{"formula": "stannite-type Cu₂HgSnTe₄", "xc": "r²SCAN", "energy of formation [eV per atom]": -0.19}
{"formula": "rhombohedral ordered Sr₀.₂₅Ca₀.₇₅O", "sg": "R3̄m", "xc": "r²SCAN", "bulk modulus [GPa]": 110}
{"formula": "Cr3BO6", "sg": "Pnma", "xc": "HSE", "free path beyond which half of the heat is carried at 300 K by the Boltzmann equation in HSE06 [nm]": 122.9, "share of the heat-carrying phonons' scattering that is by four-phonon collisions at 300 K by the Boltzmann equation in HSE06 [%]": 1.8}
{"formula": "monoclinic Ag1 Ga1 Te4 Zn2", "sg": "Cm", "xc": "r²SCAN+rVV10", "density [g/cm³]": 5.82, "energy above competing phases [meV/atom]": 39, "cohesive energy [eV/atom]": 2.83}
{"formula": "TiP", "sg": "Fm-3m", "xc": "r²SCAN", "root-mean-square Fermi velocity [10⁵ m/s]": 5.59, "plasma frequency along a [eV]": 5.80, "plasma frequency along b [eV]": 5.80, "plasma frequency along c [eV]": 5.80}
{"formula": "rhombohedral LaOF", "xc": "r²SCAN", "shear modulus [GPa]": 54, "Young's modulus [GPa]": 140}
{"formula": "SrCa2Mg", "sg": "P4mm", "xc": "a search for other structures (r²SCAN, from learned potentials' guesses)", "height above the crystal of the lowest other structure that a search finds [meV per atom]": 1}
{"formula": "B4 ZnO", "observed": "size of the birefringence 0.016 (hexagonal, at 589 nm), refractive index 2 (zincite)", "xc": "r²SCANh, of the electrons alone, at long wavelengths", "birefringence": 0.016, "refractive index": 1.978}
{"formula": "orthorhombic Al1 Cd1 Sb1 Se1", "sg": "Pmn2₁", "case": "temperature: 300", "xc": "Boltzmann equation in r²SCAN+rVV10", "mean lattice thermal conductivity at 300 K by the Boltzmann equation in r2SCAN [W/(m K)]": 6.20, "lattice thermal conductivity in r2SCAN with dispersion forces at 300 K in the worst direction [W/(m K)]": 4.78, "ratio of the lattice thermal conductivity in r2SCAN with dispersion forces at 300 K in the best direction to that in the worst": 1.6, "mean width of the phonons, as a share of their frequency, in r2SCAN with dispersion forces at 300 K [%]": 1.2, "share of the lattice thermal conductivity that is tunnelling between modes at 300 K by the Boltzmann equation in r2SCAN [%]": 0.88}
{"formula": "rhombohedral F6 Mn1 Sn1", "sg": "R3̄", "xc": "r²SCAN with the gap of HSE06, with independent particles", "film's extinction coefficient k at 365 nm": 0.00, "film's refractive index n at 365 nm": 1.51}
{"formula": "tetragonal In2 O1 Sc4", "sg": "I4/mmm", "xc": "Boltzmann equation in r²SCAN", "remark": "without scattering by electrons; metallic, and in good metals electrons carry most of the heat; the lattice part leaves out scattering by electrons, so may be too high", "ratio of the best direction's lattice thermal conductivity to the worst's at 300 K by the Boltzmann equation in r2SCAN": 4.25, "lattice thermal conductivity in its worst direction at 300 K by the Boltzmann equation in r2SCAN [W/(m K)]": 1.99, "mean lattice thermal conductivity in r2SCAN at 300 K [W/(m K)]": 6.31}
{"formula": "rhombohedral Ce1 O3 Sr1", "sg": "R3c", "observed": "Ce1 O3 Sr1 (orthorhombic perovskite, Pnma): density 5.81 g/cm³ (298 K, theoretical density from lattice parameters, X-ray diffraction)", "xc": "r²SCAN", "density [g/cm³]": 5.63, "energy above competing phases [meV/atom]": 37, "cohesive energy [eV/atom]": 6.27}